When Mo4O4(PO4)5 (space group No. 9) is calculated with r²SCAN+U, the average net Bader charge per Mo atom is 2.91 e, the average net Bader charge per P atom is 3.91 e and the average net Bader charge per O atom is -1.30 e.
We ran r²SCAN+rVV10 on WTe3 (space group No. 14) and found that its average net Bader charge per W atom is 0.68 e and its average net Bader charge per Te atom is -0.23 e.
When Y3FePd12 (space group No. 123) is calculated with r2SCAN, the average net Bader charge per Y atom is 1.73 e, the average net Bader charge per Fe atom is 0.85 e and the average net Bader charge per Pd atom is -0.50 e.
When ordered Rb0.75K0.25Br (space group No. 65) is calculated with r²SCAN+rVV10, the average net Bader charge per Rb atom is 0.83 e, the average net Bader charge per K atom is 0.85 e and the average net Bader charge per Br atom is -0.84 e.